Simulation summary

According to optB88-vdW//rev-vdW-DF2, AlCpCl adsorbed on Al/Sc-terminated Al3Sc(111) (remark: the same calculation in rev-vdW-DF2 missed its lab check; some starts fell apart, so it may be short-lived) has a formation energy relative to Al(s), CH4(g), HCl(g) and H2(g) of 3.11 eV.

At the RPBE level, Th at the Ir(111)/3C-SiC(111) coincidence interface with Si-terminated SiC (1 solute per 0.77 nm², 4:3 surface unit cell match, twist angle 30°, SiC strain 1.9% and 1.9%) (remark: not checked against measurements; an idealized interface, with no sites tried inside the SiC) shows a solute segregation energy to the lowest-energy site from a substitutional site in bulk Ir (negative if bound) of -1.65 eV.